DFT results

CrAgO3F (space group No. 12), N_{O} (1-fold site), 16.7% N
functional: PBEsol
M_tot per cell: 1 μ_B

Ti2B (space group No. 12)
functional: PBEsol
V/N: 12.7 Å^3/atom

PdRuYLa (space group No. 216), Co_{Ru}, 1 in 8
functional: r2SCAN
unit-cell parameter a: 7.048 Å
average nearest-neighbor distance at the 8-coordinate dopant site: 3.048 Å
volumetric strain based on volume per atom: -0.166 %

Sb4STe5, As substituting for Te (site 3 of 3) in a sheet, 1 in 10
functional: GAM
max. atomic spin moment ms: 0.148 μ_B

Zr2Ag4Zn3 (space group Fmmm)
functional: SevenNet-l3i5 (machine-learned potential)
min. optical phonon freq. at Γ (imag. as negative): 47.35 cm^-1

Sn2InNi8 (space group No. 71), neutral In_{Sn}, 33-atom cell, from the pure elements
functional: LDA
remark: doubtful: it includes the strain energy of another functional's geometry
E_form: 0.52 eV

MnTaTi (space group No. 107), (110) face, 10.7 Å film
functional: HSE06
remark: doubtful: it includes the strain energy of another functional's geometry
specific surface energy: 2.71 J m-2

CdZn3Zr8O2 (space group No. 1)
functional: HSE06
V/N: 18.1 Å^3/atom

InScY2Na4Se8 (space group No. 12)
functional: LDA
orientationally averaged effective hole mass (harmonic average): 0.278 m0

Ag6Pt7 (space group No. 166), (10-11) face, 9.0 Å film
functional: PBEsol
specific surface energy: 1.44 J m-2

Ta8Pd (space group I4/mmm)
functional: HSE06
V/N: 17.7 Å^3/atom

2H-tungsten disulfide (space group No. 194), Sn_{S}, 1 in 16
functional: PBE0-1/3
calculated gap between the highest occupied and lowest unoccupied levels: 1.317 eV